compound & space group & system & functional & remark & result \\
\hline
Ti$_{5}$HfCN$_{5}$ & #8 & +0.5% [100] uniaxial strain & PET-MAD-S 1.6 (machine-learned potential) & - & volume per atom 10.1 Å3/atom \\
TiNbVN$_{3}$ & #187 & P-6m2-type order, 0% pairs of dissimilar atoms & PW91 & doubtful: it includes the strain energy of another functional's geometry & energy difference ΔE with respect to the P3m1 ordered configuration 7.072 meV atom⁻¹ \\
α-PbO2-type GeO$_{2}$ & #60 & - & PBEsol & doubtful & ΔE relative to P3221 -51.96 meV atom⁻¹ \\
TaWCo6 & P4/mmm & -1.2% uniaxial strain along [110] & PBE & - & volume per atom 11.7 Å3/atom \\